Cu₆BrF₂I₃ in No. 157 by GGA-PBE (remark: doubtful: it includes the strain energy of another functional's geometry) -> energy of mixing ΔE_mix (reference states: Cu₂BrI and Cu₂FI, both in space group P3m1) 18.39 meV/atom